Computed values

CsGaS2-mC16 (C2/c)
functional: an optimally tuned hybrid with spin-orbit coupling
calculated E_gap: 5.42 eV

Li18O36Ta17Tc (No. 156)
functional: r2SCAN meta-GGA
calculated E_gap: 1.36 eV

As7In8NiS32 (No. 5)
functional: HSE06 hybrid DFT
calculated E_gap: 1.01 eV

double perovskite Gd2IrMgO6
functional: r2SCAN meta-GGA
calculated E_gap: 0.11 eV